primitive-mixed CuAu Cu2ZnSnS4, neutral v_{Sn} center, 32-atom simulation cell / HSE06 / theoretical widest gap near the Fermi level: 1.012 eV / theoretical gap between filled and empty levels: 0.000 eV
Ga7Te10 (space group R32, #155), Co_{Te} center (site 2 of 5), substituted fraction x = 1/20 / HISS / theoretical widest gap near the Fermi level: 1.041 eV / theoretical gap between filled and empty levels: 1.041 eV / net spin moment of the cell: 1 μB / largest spin moment on one atom: 1.578 μB